Calculated properties

bare (-111) surface of monoclinic HfO2, surface Hf atom (bonded to 6 O and H; 1.4 Å below the adsorbate-free surface's top heavy atom) beside intact adsorbed SiH2(NHtBu)2, coverage 0.76 per nm² by PBEsol ΔSCF on r2SCAN+rVV10 geometries (remark: its lab check passed, but had no case like this; its calibration, in a metal, may not carry over; at best metastable, as a reacted form is lower; less sure for a transition metal in a compound) -> binding energy Eb of the hafnium 4f7/2 level with respect to the vacuum level of the surface without adsorbates (calibrated to one measured line) 21.27 eV